| compound | space group | method | remark | result |
|---|---|---|---|---|
| I4/mmm TiAl3(001) on I-42d CuGaS2(110) | - | r²SCAN+rVV10 with HSE06 band edges | this method failed a lab check: a barrier's change between two metals on one substrate | electron barrier 0.891 eV; hole barrier 1.29 eV |
| orthorhombic NaCdAlF6 | Pnma | G0W0 with spin-orbit coupling | - | calculated band gap 9.3 eV |
| ε-GaSe(0001)/trigonal Er2O2Se(0001), fit 2 | - | r²SCAN+rVV10 with HSE06 band edges | 4f levels left out | valence offset (film less substrate) -0.710 eV; conduction offset (film less substrate) -1.90 eV |
| P-3m1 TiSe2(0001) on Pnma GeS(100) | - | r²SCAN+rVV10 | this method failed a lab check: work of separation | work of separation 0.354 J/m² |
| P63/mmc CrSb(0001) on I222 Ag2BaSnSe4(010) | - | r²SCAN+rVV10 | this method failed a lab check: work of separation | work of separation 1.65 J/m² |
| defect chalcopyrite ZnIn2Se4(100)/hexagonal CuScO2(11-20) | - | r²SCAN+rVV10 with HSE06 band edges | - | valence offset (film less substrate) -0.603 eV; conduction offset (film less substrate) -2.44 eV |
| cubic Ba2MgWO6(111)/hexagonal ScAl3C3(0001) | - | r²SCAN+rVV10 with HSE06 band edges | - | valence offset (film less substrate) -4.09 eV; conduction offset (film less substrate) -0.528 eV |
| I4/mcm CuAl2(110) on P6/mmm TaB2(0001), fit 3 | - | r²SCAN+rVV10 | - | work of separation 3.92 J/m²; shortest distance across 2.65 Å; contact potential -0.461 eV |
| Au-doped Cu at 600 K | - | r²SCAN | - | free energy of segregation to grain boundaries -0.319 eV; segregation energy at the deepest site -0.631 eV; volume added per dissolved atom 7.04 Å³ |
| cubic InAs(110) covered by α-Ga(111) | - | r²SCAN+rVV10 with HSE06 band edges | this method failed a lab check: a barrier's change between two metals on one substrate | electron barrier -0.185 eV; hole barrier 0.476 eV |
| interface of SrSn0.75Ge0.25O3 with Sr0.5Pb0.5Sn0.75Ge0.25O3, coherently strained to (001)-oriented SrTiO3 | - | a dielectric-dependent hybrid + SOC | - | hole barrier from the first layer into the second -1.16 eV; calculated first layer's gap 4.17 eV; calculated second layer's gap 2.94 eV |
| hexagonal Hf(0001)/tetragonal CdSiAs2(110) | - | r²SCAN+rVV10 | this method failed a lab check: work of separation | work of separation 2.76 J/m² |